Task: estimate the ωB97M-V//ωB97X-D3(BJ) result for the gas-phase dissociation Ga(tBu) → Ga + tBu (remark: not checked against measurements).
Answer: bond dissociation energy at 0 K 2.12 eV

Task: estimate the PBE0-D3(BJ)//ωB97X-D3(BJ) result for the reaction SeHBr(g) → SeH(g) + Br(g) (remark: not checked against measurements).
Answer: bond dissociation energy at 0 K 2.16 eV